{"compound": "MgCd2ZnO4", "space_group": "Pmmm, No. 47", "system": "under 3 GPa", "method": "HSE06 hybrid DFT", "calculated bandgap [eV]": 1.40}